Hg2Ge2P3Sb (C2) / PET-OMat-S+D3(BJ) (machine-learned potential) / shear modulus (VRH average): 30.45 GPa / Hill-averaged Young's modulus: 78.71 GPa / νH: 0.292 / polycrystalline longitudinal elastic wave velocity vl: 4.001 km s⁻¹ / aggregate shear-wave velocity VS: 2.167 km s⁻¹ / θD from the mean sound velocity: 248.3 K
monoclinic K4HCl2Br (No. 10) / PET-OMAD-S+D3(BJ) (machine-learned potential) / shear modulus (VRH average): 9.67 GPa / Hill-averaged Young's modulus: 24.46 GPa / νH: 0.265 / polycrystalline longitudinal elastic wave velocity vl: 3.676 km s⁻¹ / aggregate shear-wave velocity VS: 2.078 km s⁻¹ / θD from the mean sound velocity: 225.0 K
trigonal MgGeTeO6 (No. 149) / SevenNet-l3i5+D3(BJ) (machine-learned potential) / shear modulus (VRH average): 68.04 GPa / Hill-averaged Young's modulus: 172.1 GPa / elastic tensor component C11: 277.4 GPa / elastic tensor component C12: 116.0 GPa / elastic tensor component C13: 54.25 GPa / elastic tensor component C33: 159.1 GPa
orthorhombic Sc3SeS2 (No. 71) / MACE-MPA-0 (machine-learned potential) / shear modulus (VRH average): 50.40 GPa / Hill-averaged Young's modulus: 127.0 GPa / νH: 0.260 / polycrystalline longitudinal elastic wave velocity vl: 6.120 km s⁻¹ / aggregate shear-wave velocity VS: 3.485 km s⁻¹ / θD from the mean sound velocity: 435.8 K